Within DFT-r2SCAN, a substitutionally disordered alloy of Ni₀.₅Fe₁.₅B (space group I4/mcm, tetragonal) is found to have a mixing energy of 27.1 meV/atom, an interaction parameter of 0.217 eV per shared site, a net spin moment of 1.21 μB/atom, a density of 7.62 g/cm³ and a volume above Vegard's law of 0.2 %.
A random alloy of Be0.75Zn0.25SiN2 (space group Pna21) was studied in DFT-r2SCAN, where its mixing energy equals 31.8 meV/atom, its interaction parameter equals 0.679 eV per shared site, its density equals 3.72 g/cm³ and its volume above Vegard's law equals 0.5 %.
A substitutionally disordered alloy of Ag₀.₇₅Hf₀.₂₅ (space group P6₃/mmc, hexagonal) was studied in DFT-r2SCAN, where its mixing energy equals 86.0 meV/atom, its interaction parameter equals 0.459 eV per shared site, its density equals 11.38 g/cm³ and its volume above Vegard's law equals -1.0 %.
A substitutionally disordered alloy of Zn₀.₉₃₃Cr₀.₀₆₇Te (space group F4̄3m, cubic) was studied in r2SCAN+rVV10, where its mixing energy equals 12.3 meV/atom, its interaction parameter equals 0.395 eV per shared site, its net spin moment equals 0.13 μB/atom, its density equals 5.65 g/cm³ and its volume above Vegard's law equals 0.0 %.
Within DFT-r2SCAN, a substitutionally disordered alloy of Ca₂.₅Sr₂.₅Si₃ (space group I4/mcm, tetragonal) is found to have a mixing energy of 15.8 meV/atom, an interaction parameter of 0.101 eV per shared site, a density of 2.83 g/cm³ and a volume above Vegard's law of 0.2 %.
A substitutionally disordered alloy of Ga₀.₈₇₅Fe₀.₁₂₅As (space group F4̄3m, cubic) was studied in DFT-r2SCAN (remark: HSE06's gap comes out narrower than the semilocal one, so one of them is wrong), where its mixing energy equals 14.3 meV/atom, its interaction parameter equals 0.262 eV per shared site, its net spin moment equals 0.00 μB/atom, its density equals 5.23 g/cm³ and its volume above Vegard's law equals 0.6 %.
Within DFT-r2SCAN, a substitutionally disordered alloy of MgTaBiO₆ (space group P4₂/mnm, tetragonal) is found to have a mixing energy of 16.7 meV/atom, an interaction parameter of 0.300 eV per shared site, a density of 7.80 g/cm³ and a volume above Vegard's law of 0.2 %.
A substitutionally disordered alloy of Bi₁.₈₈₉Au₀.₁₁₁Se₃ (space group R3̄m, rhombohedral) was studied in r2SCAN+rVV10 (remark: The cell didn't keep the structure that is given, since its atoms moved up to 1.3 Å from their sites, so its values are those of a distorted form; Its Au was calculated without spin, though such an ion may have a moment. In our three tests the state with spin was the lower, so these values may be a wrong state's), where its mixing energy equals 25.7 meV/atom, its interaction parameter equals 1.224 eV per shared site, its density equals 7.56 g/cm³ and its volume above Vegard's law equals 0.6 %.
Within DFT-r2SCAN, a random alloy of Fe0.733Nb0.267B (space group Cmcm) is found to have a mixing energy of 115.5 meV/atom, an interaction parameter of 1.181 eV per shared site, a net spin moment of 0.81 μB/atom, a density of 6.89 g/cm³ and a volume above Vegard's law of 3.8 %.
A random alloy of CuAl0.367Sc0.633O2 (space group P63/mmc) was studied in DFT-r2SCAN, where its mixing energy equals 39.9 meV/atom, its interaction parameter equals 0.688 eV per shared site, its density equals 4.77 g/cm³ and its volume above Vegard's law equals 0.1 %.
Within DFT-r2SCAN, a substitutionally disordered alloy of CuAl₀.₁Sc₀.₉O₂ (space group R3̄m, rhombohedral) is found to have a mixing energy of 13.8 meV/atom, an interaction parameter of 0.614 eV per shared site, a density of 4.64 g/cm³ and a volume above Vegard's law of 0.0 %.
A random alloy of CaCu1.5Rh0.5Si2 (space group I4/mmm) was studied in DFT-r2SCAN, where its mixing energy equals 25.3 meV/atom, its interaction parameter equals 0.337 eV per shared site, its density equals 4.97 g/cm³ and its volume above Vegard's law equals 0.3 %.
A random alloy of Ge0.75Pd0.25S (space group Pnma) was studied in r2SCAN+rVV10 (remark: The cell didn't keep the structure that is given, since its atoms moved up to 1.0 Å from their sites, so its values are those of a distorted form), where its mixing energy equals 54.5 meV/atom, its interaction parameter equals 0.581 eV per shared site, its density equals 4.73 g/cm³ and its volume above Vegard's law equals 1.0 %.
Within r2SCAN+U, a substitutionally disordered alloy of Ni₀.₈₇₅Zn₀.₁₂₅O (space group Fm3̄m, cubic) is found to have a mixing energy of 2.8 meV/atom, an interaction parameter of 0.051 eV per shared site, a net spin moment of 0.00 μB/atom, a density of 6.80 g/cm³ and a volume above Vegard's law of 0.0 %.
Within DFT-r2SCAN, a substitutionally disordered alloy of Ru₀.₇₅Ti₀.₂₅O₂ (space group P4₂/mnm, tetragonal) is found to have a mixing energy of 26.6 meV/atom, an interaction parameter of 0.426 eV per shared site, a density of 6.29 g/cm³ and a volume above Vegard's law of 0.6 %.
A random alloy of ZnGeAs0.5P1.5 (space group I-42d) was studied in DFT-r2SCAN, where its mixing energy equals 4.5 meV/atom, its interaction parameter equals 0.048 eV per shared site, its density equals 4.49 g/cm³ and its volume above Vegard's law equals -0.1 %.
A substitutionally disordered alloy of LaV₀.₈₇₅Y₀.₁₂₅O₃ (space group P2₁/c, monoclinic) was studied in r2SCAN+U, where its mixing energy equals 21.8 meV/atom, its interaction parameter equals 0.998 eV per shared site, its density equals 6.40 g/cm³ and its volume above Vegard's law equals 0.6 %.
Within r2SCAN+U, a substitutionally disordered alloy of Fe₀.₅Rh₁.₅O₃ (space group R3̄c, rhombohedral) is found to have a mixing energy of 17.6 meV/atom, an interaction parameter of 0.235 eV per shared site, a density of 7.28 g/cm³ and a volume above Vegard's law of 0.3 %.
A substitutionally disordered alloy of NbSeS (space group P6₃/mmc, hexagonal) was studied in r2SCAN+rVV10, where its mixing energy equals 2.3 meV/atom, its interaction parameter equals 0.014 eV per shared site, its net spin moment equals 0.26 μB/atom, its density equals 5.36 g/cm³ and its volume above Vegard's law equals 0.6 %.
A random alloy of Nb0.75Mo2.25B2 (space group P4/mbm) was studied in DFT-r2SCAN, where its mixing energy equals -11.1 meV/atom, its interaction parameter equals -0.099 eV per shared site, its density equals 8.73 g/cm³ and its volume above Vegard's law equals -0.1 %.
A substitutionally disordered alloy of MgSe₀.₄₈₉S₀.₅₁₁ (space group F4̄3m, cubic) was studied in r2SCAN+rVV10, where its mixing energy equals 5.6 meV/atom, its interaction parameter equals 0.045 eV per shared site, its density equals 2.72 g/cm³ and its volume above Vegard's law equals -0.1 %.
Within r2SCAN+U, a substitutionally disordered alloy of Ca₀.₆₂₅La₀.₃₇₅VO₃ (space group Pnma, orthorhombic) is found to have a mixing energy of -8.8 meV/atom, an interaction parameter of -0.188 eV per shared site, a net spin moment of 0.00 μB/atom, a density of 5.18 g/cm³ and a volume above Vegard's law of 0.2 %.
A substitutionally disordered alloy of Sr₄Ir₀.₂₅Rh₀.₇₅O₆ (space group R3̄c, rhombohedral) was studied in DFT-r2SCAN, where its mixing energy equals -4.5 meV/atom, its interaction parameter equals -0.262 eV per shared site, its net spin moment equals 0.09 μB/atom, its density equals 5.86 g/cm³ and its volume above Vegard's law equals 0.0 %.
A random alloy of Zr0.75Mn0.25O2 (space group P21/c) was studied in DFT-r2SCAN, where its mixing energy equals 67.6 meV/atom, its interaction parameter equals 1.081 eV per shared site, its net spin moment equals 0.00 μB/atom, its density equals 5.70 g/cm³ and its volume above Vegard's law equals -0.1 %.